DFT results

r2SCAN+rVV10 with HSE06 band edges run on kesterite Cu2ZnSnS4(001)/rhombohedral BaSnF6(10-10) finished: VBO (Cu2ZnSnS4 relative to BaSnF6) = 6.29 eV, CBO (Cu2ZnSnS4 relative to BaSnF6) = -0.14 eV
r2SCAN+rVV10 with HSE06 band edges run on cubic Ge(100)/tetragonal AgIn5Se8(001) finished: VBO (Ge relative to AgIn5Se8) = 0.65 eV, CBO (Ge relative to AgIn5Se8) = 0.14 eV
r2SCAN+rVV10 with HSE06 band edges run on orthorhombic SrBi2Ta2O9(100)/cubic Ar(100) finished: VBO (SrBi2Ta2O9 relative to Ar) = 2.55 eV, CBO (SrBi2Ta2O9 relative to Ar) = -4.13 eV
r2SCAN+rVV10 with HSE06 band edges run on R-3m LiCoO2(10-14) on P3m1 CuScS2(11-20) finished: VBO (LiCoO2 relative to CuScS2) = -1.77 eV, CBO (LiCoO2 relative to CuScS2) = 0.64 eV
r2SCAN+rVV10 with HSE06 band edges run on tetragonal Cs2HgO2(001)/tetragonal Ba4Sb2O(001) finished: VBO (Cs2HgO2 relative to Ba4Sb2O) = -1.86 eV, CBO (Cs2HgO2 relative to Ba4Sb2O) = 0.60 eV
r2SCAN+rVV10 with HSE06 band edges run on tetragonal AlGaAs2(100) [zincblende (110)]/tetragonal InGaAs2(100) [zincblende (110)] (remark: not checked against measurements) finished: VBO (AlGaAs2 relative to InGaAs2) = -0.44 eV, CBO (AlGaAs2 relative to InGaAs2) = 0.75 eV
r2SCAN+rVV10 with HSE06 band edges run on tetragonal SnO(001)/cubic CdSe(100) finished: VBO (SnO relative to CdSe) = 0.69 eV, CBO (SnO relative to CdSe) = -0.45 eV
r2SCAN+rVV10 with HSE06 band edges run on tetragonal SnO(001)/orthorhombic Ag2O3(010) finished: VBO (SnO relative to Ag2O3) = 1.36 eV, CBO (SnO relative to Ag2O3) = -0.10 eV
r2SCAN+rVV10 with HSE06 band edges run on tetragonal CaO2(001)/cubic GeTe(100) finished: VBO (CaO2 relative to GeTe) = -2.06 eV, CBO (CaO2 relative to GeTe) = 2.77 eV
r2SCAN+rVV10 with HSE06 band edges run on cubic PbTe(111)/trigonal PtS2(0001) finished: VBO (PbTe relative to PtS2) = 0.93 eV
r2SCAN+rVV10 with HSE06 band edges run on Fm-3m RaF2(111) on I4/mmm CaO2(001) finished: VBO (RaF2 relative to CaO2) = -1.70 eV, CBO (RaF2 relative to CaO2) = 0.99 eV
r2SCAN+rVV10 with HSE06 band edges run on cubic SrTiO3(100)/rhombohedral Al4C3(0001) finished: VBO (SrTiO3 relative to Al4C3) = -2.39 eV, CBO (SrTiO3 relative to Al4C3) = -1.20 eV
r2SCAN+rVV10 with HSE06 band edges run on trigonal AgScSe2(10-10)/cubic Na2Se(110) finished: VBO (AgScSe2 relative to Na2Se) = 1.27 eV, CBO (AgScSe2 relative to Na2Se) = -0.33 eV
r2SCAN+rVV10 with HSE06 band edges run on rhombohedral Al2O3(01-12)/hexagonal AlN(10-10) finished: VBO (Al2O3 relative to AlN) = -1.45 eV, CBO (Al2O3 relative to AlN) = 1.10 eV
r2SCAN+rVV10 with HSE06 band edges run on orthorhombic La3TaO7(110)/rhombohedral YOF(0001) finished: VBO (La3TaO7 relative to YOF) = 1.47 eV, CBO (La3TaO7 relative to YOF) = -0.26 eV
r2SCAN+rVV10 with HSE06 band edges run on Fd-3m Si(110) on P2/c Lu2WO6(001) finished: VBO (Si relative to Lu2WO6) = 3.77 eV, CBO (Si relative to Lu2WO6) = 0.14 eV
r2SCAN+rVV10 with HSE06 band edges run on monoclinic Ta2O5(100)/monoclinic Nb2O5(100) finished: VBO (Ta2O5 relative to Nb2O5) = 0.11 eV, CBO (Ta2O5 relative to Nb2O5) = 0.69 eV
r2SCAN+rVV10 with HSE06 band edges run on half-Heusler VFeSb(110)/monoclinic AlGa3N4(010) [wurtzite (11-20)] finished: VBO (VFeSb relative to AlGa3N4) = 1.61 eV, CBO (VFeSb relative to AlGa3N4) = -0.68 eV
r2SCAN+rVV10 with HSE06 band edges run on Pmc21 AlGaN2(010) [wurtzite (10-10)] on P2/c InTaO4(010) finished: VBO (AlGaN2 relative to InTaO4) = 1.56 eV, CBO (AlGaN2 relative to InTaO4) = 0.59 eV
r2SCAN+rVV10 with HSE06 band edges run on I4/m Ba2CaWO6(001) on I4mm Pb2ZrTiO6(110) [perovskite (100)] finished: VBO (Ba2CaWO6 relative to Pb2ZrTiO6) = -1.12 eV
r2SCAN+rVV10 with HSE06 band edges run on cubic AlP(110)/trigonal MgBr2(0001) finished: VBO (AlP relative to MgBr2) = 1.70 eV, CBO (AlP relative to MgBr2) = -1.49 eV
r2SCAN+rVV10 with HSE06 band edges run on orthorhombic AlGaN2(010) [wurtzite (10-10)]/tetragonal MnF2(100) finished: VBO (AlGaN2 relative to MnF2) = -0.44 eV, CBO (AlGaN2 relative to MnF2) = -0.87 eV
r2SCAN+rVV10 with HSE06 band edges run on tetragonal CdSnAs2(101)/tetragonal AgInSe2(101), fit 2 (remark: this method missed its lab check) finished: VBO (CdSnAs2 relative to AgInSe2) = 0.93 eV, CBO (CdSnAs2 relative to AgInSe2) = 0.24 eV
r2SCAN+rVV10 with HSE06 band edges run on rhombohedral AgScO2(01-12)/cubic ZnS(110) finished: VBO (AgScO2 relative to ZnS) = -0.20 eV, CBO (AgScO2 relative to ZnS) = -0.09 eV
r2SCAN+rVV10 with HSE06 band edges run on orthorhombic SrZrO3(101)/cubic SrTiO3(100), fit 2 (remark: this method missed its lab check) finished: VBO (SrZrO3 relative to SrTiO3) = -0.45 eV, CBO (SrZrO3 relative to SrTiO3) = 1.52 eV [lab value: the interface of SrZrO3 with SrTiO3: valence band offset = 0.5 eV (SrTiO3's edge is the higher)]
r2SCAN+rVV10 with HSE06 band edges run on tetragonal CdSnAs2(100)/zinc-blende ZnTe(100), fit 2 (remark: not checked against measurements) finished: VBO (CdSnAs2 relative to ZnTe) = 0.53 eV, CBO (CdSnAs2 relative to ZnTe) = -1.32 eV
r2SCAN+rVV10 with HSE06 band edges run on tetragonal MgH2(100)/fluorite CaF2(110) finished: VBO (MgH2 relative to CaF2) = 4.07 eV, CBO (MgH2 relative to CaF2) = -0.54 eV
r2SCAN+rVV10 run on Fm-3m CdF2(111) on Fm-3m CaF2(111) (remark: this method missed its lab check) finished: VBO (CdF2 relative to CaF2) = 0.24 eV
r2SCAN+rVV10 with HSE06 band edges run on tetragonal AlGaAs2(100) [zincblende (110)]/orthorhombic BaMgF4(010) finished: VBO (AlGaAs2 relative to BaMgF4) = 6.46 eV, CBO (AlGaAs2 relative to BaMgF4) = -1.25 eV
r2SCAN+rVV10 with HSE06 band edges run on hexagonal LiO(11-20)/antiperovskite K3AuO(110) finished: VBO (LiO relative to K3AuO) = -1.10 eV, CBO (LiO relative to K3AuO) = 1.86 eV
r2SCAN+rVV10 with HSE06 band edges run on cubic KBr(100)/orthorhombic BaSiO3(001) finished: VBO (KBr relative to BaSiO3) = 0.20 eV, CBO (KBr relative to BaSiO3) = -0.74 eV
r2SCAN+rVV10 with HSE06 band edges run on rock-salt TbN(100)/cubic GaSb(110) (remark: 4f levels left out) finished: VBO (TbN relative to GaSb) = -0.82 eV, CBO (TbN relative to GaSb) = -0.71 eV